| Crystal | Symmetry | System | Method | Result | experimental value |
|---|---|---|---|---|---|
| TaNbS2Se2 | - | ultrathin sheet | DFT-PBEsol | density of states within about 0.2 eV of the Fermi energy 0.719 states/eV per atom | - |
| PbAl2ZrO6 | I-42m, tetragonal | - | DFT-PBEsol | cell volume per atom 10.3 Å³ per atom | - |
| CrNbC2 | P4/mmm, tetragonal | - | DFT-PBEsol | min. optical phonon freq. at Γ (imag. as negative) 186.4 1/cm | - |
| Sr2PbSnO6 | Fm-3m, cubic | - | DFT-PBE | a 8.374 angstrom; ρ_calc 6.754 g/cm³; mean NN distance 2.240 angstrom | - |
| Cd3SSeTe | P3m1 | +1.5% biaxial strain in the (0001) plane | PBEsol0 | theoretical energy band gap 1.22 eV | - |
| Hf6BSnSi | P-6, hexagonal | - | revPBE | density of states within about 0.2 eV of the Fermi energy 0.493 states/eV per atom | - |
| NaZnHBr2 | Pmmm, orthorhombic | P = 10 GPa | DFT-PBEsol | directional harmonic mean hole mass ⟨1/mh*⟩⁻¹ 0.689 m0 | - |
| t-HfO2 | - | (110) plane strained biaxially by -2% | PW91 | theoretical energy band gap 4.59 eV | unstrained HfO2 (phase not stated): band gap 5.8 eV (approximate value) |